Computed values

Ge(100)-(2×1), with one OH and one H on each dimer, and every OH on the same side of the row, surface Ge atom (bonded to 2 O and 3 Ge; 1.6 Å below the adsorbate-free surface's top heavy atom) beside reacted InMe3 (split into C2H6In (on O) and CH3 (on Ge)), coverage 0.78 per nm² | PBEsol ΔSCF on r2SCAN+rVV10 geometries (remark: its lab check passed, but had no case like this; a 3p hole stands in for the 3d one; other products may be lower) | EB(Ge 3d5/2) (adsorbate-free surface E_vac = 0, calibrated to one experimental line) 34.55 eV | Ge 3d5/2 BE shift from the substrate signal 0.68 eV